Calculated properties

[RPA@r2SCAN] Sr2IrH5 (I4mm): formation energy = -0.62 eV per atom
[DFT (LDA)] La3Ni2C6 (I4/mmm) (remark: doubtful: it includes the strain energy of another functional's geometry): formation energy = 0.81 eV per atom
[rev-vdW-DF2] gold trichloride (AuCl3) (P2_1/c): formation energy = -0.39 eV per atom [expt.: formation enthalpy = -118 kJ/mol, or -0.306 eV/atom (monoclinic, 298.15 K)]
[optPBE-vdW] strontium fluorosilicate (SrSiF6) (R-3): formation energy = -3.63 eV per atom
[GAM] Pb4SSe2Te (R3m), R3m order with 30% unlike pairs (remark: doubtful: it includes the strain energy of another functional's geometry): formation energy = -0.36 eV per atom
[DFT (r2SCAN)] Pb2CdSnTe4 (R-3m): formation energy = -0.42 eV per atom
[hybrid DFT (HSE06)] MgAgCd2Te4 (Ama2): formation energy = -0.50 eV per atom
[hybrid DFT (HSE06)] RbFeO6I (P312) (remark: doubtful: two programs disagree under PBEsol): formation energy = -0.91 eV per atom
[WC] Nb2WHfO8 (Cmmm): formation energy = -2.66 eV per atom
[DFT (LDA)] Au2HfSSe2 (C2/m) (remark: doubtful: it includes the strain energy of another functional's geometry): formation energy = -0.53 eV per atom
[hybrid DFT (HSE06)] HgZn3S3Te (R3m) (remark: doubtful: it includes the strain energy of another functional's geometry): formation energy = -0.62 eV per atom
[DFT (LDA)] TaW2Rh (Fm-3m) (remark: doubtful: it includes the strain energy of another functional's geometry): formation energy = 0.17 eV per atom
[DFT (LDA)] TeO2Cl2 (Fdd2) (remark: doubtful: it includes the strain energy of another functional's geometry): formation energy = -0.56 eV per atom
[DFT-PBEsol] Sc4PtZnAlGa (R3m): formation energy = -0.68 eV per atom
[DFT-PBEsol] BaTa7O9 (P4/mmm): formation energy = -2.37 eV per atom
[RPA@r2SCAN] Cr3In (Pm-3n): formation energy = 0.32 eV per atom